## rutile (TiO2), H_i-H_i pair, charge state +1, total spin 1/2, approximate point group C1
r2SCAN on HSE06 geometries results
remark: this charge is never the stable one
net spin on all the H atoms: 0.00 electrons
net spin on all the O atoms: 0.01 electrons
net spin on all the Ti atoms: 0.99 electrons

## baddeleyite-type HfO2, Si_Hf-H_i pair, charge state 0, total spin 1/2, approximate point group C1
HSE results
remark: this charge is never the stable one
net spin on all the H atoms: 0.23 electrons
net spin on all the Hf atoms: 0.03 electrons
net spin on all the O atoms: 0.36 electrons
net spin on all the Si atoms: 0.38 electrons